Computed values

Within ωB97M-V//r2SCAN+rVV10, the etch step (*O)2SiF2 + HF(g) + HF(g) → (*O)SiF3 + *OH + HF(g) (HF breaking the Si-O back bond, with a second HF as the proton's relay) on amorphous SiO2 with 4.1 OH per nm² (at a site where one Si atom starts bonded to F at 1.58, F at 1.58, O at 1.59, O at 1.61 Å, 1.45 nm² cell) (remark: not checked against measurements; one patch of a glass that a learned potential made; one site of one small amorphous model; the reference surface relaxed to a lower form; the surface is metastable, as it has a lower form) is found to have a total binding energy of the two co-adsorbed molecules before reaction (negative if bound) of -1.00 eV, a reaction energy from the separated reactants to the separated products of -0.27 eV, a lowest reaction energy found among the sites, separated reactants to separated products of -0.49 eV and a reaction energy to the adsorbed products, referenced to the separated reactants, excluding desorption of -0.93 eV. The (11-24) surface of Co (cobalt metal) in P63/mmc (stepped surface with (0001) terraces, unreconstructed) was studied in LDA on rescaled PBEsol geometries (remark: not checked against measurements), where its WF equals 4.70 eV. As measured, Co (phase not stated) has a work function of 5 eV (typical literature value).